Computed values

Within r2SCAN molecular dynamics, one impact of a neutral 5 eV Ar atom on graphite(0001) (incident at 60° from the normal, on a line that passes 1.74 Å from C at the top and 1.03 Å from C at the top, slab at 0 K) (remark: one trajectory, not a mean) is found to have a maximum penetration depth of Ar below the topmost surface atom (negative if above it) of -2.26 Å and a minimum projectile–C distance along the trajectory of 2.45 Å.